1. MgSbSe2Br (C2/m), (010) surface, 7.9 Å film: PBEsol ionization potential 5.74 eV
2. ordered Hf0.5Zr0.5SSe (C2/m, monoclinic), two-dimensional structure, thickness of 2 layers: HSE03 ionization potential 6.37 eV
3. InSbSe3 (Pnma), (100) surface, 5.0 Å film: HSE06 ionization potential 5.67 eV
4. AlLiP2S6 (C2/c, monoclinic), two-dimensional structure, thickness of 2 layers: LDA ionization potential 6.61 eV
5. magnesium tin telluride (MgSn5Te6) (C2/m, monoclinic), (010) face, film thickness 19.8 Å: HSE06 ionization potential 4.72 eV
6. cesium barium cadmium oxide (Cs2BaCd2O4) (C2/m, monoclinic), (010) face, film thickness 5.9 Å: SCAN+rVV10 ionization potential 3.75 eV
7. mercury phosphide (HgP2) (P4_32_12, tetragonal), (001) face, film thickness 4.9 Å: HSE06 ionization potential 5.09 eV
8. Ga6PAs5 (C2, monoclinic), (100) face, film thickness 6.0 Å: LDA ionization potential 5.19 eV
9. Ba2Y2O5 (C2/m), (010) surface, 8.5 Å film: r2SCAN ionization potential 3.58 eV
10. TeSe2 (C2/m, monoclinic), two-dimensional structure, 1 layer thick: rVV10 ionization potential 5.47 eV
11. barium tin telluride (Ba2SnTe3) (C2/c, monoclinic), (001) face, film thickness 13.6 Å: HISS ionization potential 4.38 eV
12. monoclinic Cu2SiS3 (Cc), (010) surface, 5.5 Å film: HSEsol ionization potential 6.07 eV
13. ordered Hf0.6Zr0.4S1.6Te0.4, two-dimensional structure: LDA ionization potential 5.37 eV
14. tin titanium oxide (SnTiO3), two-dimensional structure: HISS ionization potential 6.44 eV
15. beryllium cadmium tin arsenide (BeCdSn2As4) (I-4, tetragonal), (100) face, film thickness 14.5 Å: PBEsol ionization potential 4.79 eV
16. Ba2Se3 (I41md), (110) surface, 8.6 Å film: rev-vdW-DF2 ionization potential 4.68 eV
17. ordered AlAs0.25Sb0.75 (P3m1, trigonal), (11-20) face, film thickness 8.5 Å: PBEsol ionization potential 5.13 eV
18. NaPSe3 (C2/m), (010) surface, 11.5 Å film: PBEsol ionization potential 4.39 eV
19. ilmenite-type sodium manganese trichloride, (10-11) face, film thickness 21.6 Å: HSE12s ionization potential 7.36 eV
20. Rb2TeSe2 (Cmc2_1, orthorhombic), (110) face, film thickness 6.3 Å: HSE06 ionization potential 4.19 eV
21. ordered Cd0.25Hg0.75Te (R3m, rhombohedral), (11-20) face, film thickness 6.9 Å: r2SCAN+D3(BJ)-ATM ionization potential 5.17 eV
22. BiCaS2Br (C2/m, monoclinic), (100) face, film thickness 13.2 Å: PBEsol ionization potential 5.53 eV
23. alpha-lead dioxide (Pbcn, orthorhombic), (010) face, film thickness 14.8 Å: LDA ionization potential 7.53 eV
24. RbBeCl3 (Cmc21), (010) surface, 6.9 Å film: HSE12s ionization potential 7.76 eV